According to GGA-PBEsol, a (100)-oriented surface of CaPbO₃ (calcium metaplumbate) (space group Pnma, no. 62) (8.9-Å-thick slab) has an ionization potential of 6.17 eV.
At the LDA level, a neutral Al antisite on the Sb site (AlSb) (site 2 of 3) in Al₄As₃In₂Sb₃ (space group P3m1, no. 156) (pure-element reservoirs, 48-atom supercell) (remark: doubtful: it includes the strain energy of another functional's geometry) shows a formation energy of 2.10 eV.
At the r2SCAN+SOC level, a (110)-oriented surface of AgPtZr₄ (space group P4/mmm, no. 123) (9.4-Å-thick slab) shows a work function of 3.75 eV.
According to LDA, ordered Rb₀.₇₅K₁.₂₅PdSSe (space group P1, no. 1) (remark: doubtful: it includes the strain energy of another functional's geometry) has an energy of mixing from Rb2PdSSe and K2PdSSe in the Cm structure of 4.389 meV/atom.
At the r2SCAN+SOC level, a (010)-oriented surface of N₃ScY₂ (space group Immm, no. 71) (4.8-Å-thick slab) shows a surface energy of 1.08 J/m².
At the GGA-PBEsol level, Cs2Rb2TeSe (space group Imma) shows a transverse speed of sound in a polycrystal of 1.224 km/s and an elastic Debye temperature of 111.7 K.
At the r²SCAN level, a (101̄0)-oriented surface of Au₅CuSn₆ (space group P3̄1m, no. 162) (19.3-Å-thick slab) shows a mean distance to the nearest neighbour of 2.737 Å, a distance between the film's outermost nuclei of 17.18 Å and a shortest distance between two atoms of 2.685 Å.
At the r2SCAN-L level, a neutral S self-interstitial (Sᵢ) in Cu₄KS₃ (space group P4/mmm, no. 123) (32-atom simulation cell) shows a density of states within about 0.4 eV of the Fermi level of 0.459 states/eV per atom.